Crystal & Space group & Functional & Theoretical E_g [eV] \\
\hline
MgCeCu2 & P63/mmc & N12 & 0.00 \\
Sc2SbBi & Pbcm & HISS & 0.00 \\